Simulation summary

compound, space group, method, result
monoclinic Ag2AlTe3, Cc, PET-OMat-S (machine-learned potential), arithmetic mean of the Voigt and Reuss shear moduli 7.02 GPa; E_Hill 19.94 GPa; ν (Hill average) 0.420; longitudinal wave velocity of the polycrystalline aggregate 3.039 km/s; polycrystalline shear wave velocity 1.131 km/s; ΘD (elastic) 121.0 K
tetragonal W8Mo, I4/mmm, EAM (force field), arithmetic mean of the Voigt and Reuss shear moduli 153.6 GPa; E_Hill 393.9 GPa; elastic modulus C11 504.9 GPa; elastic modulus C12 199.5 GPa; elastic modulus C13 199.0 GPa; elastic modulus C33 504.0 GPa